Computed values

N12 predicts that zinc-blende GaSb [F-43m] (+1.2% shear strain between [001] and [110]) has a lowest optical-branch frequency at the BZ center (negative for an imaginary mode) of 216.8 1/cm.

LDA gives CdI2-type SiS2 [P-3m1] (+1.5% biaxial strain in the (0001) plane) a lowest optical-branch frequency at the BZ center (negative for an imaginary mode) of 234.3 1/cm.

PET-OMAD-S+D3(BJ) (machine-learned potential) gives Ba2HfSe4 [I4/mmm] a lowest optical-branch frequency at the BZ center (negative for an imaginary mode) of 36.16 1/cm.

PBEsol predicts that CdInF$_3$ [Pm$\bar{3}$m] has a lowest optical-branch frequency at the BZ center (negative for an imaginary mode) of -92.16 1/cm, an ε$_∞$ (isotropic average) of 3.646, a long-wavelength index of refraction (isotropic average) of 1.909 and a birefringence Δn (n$_e$ − n$_o$) of 0.000.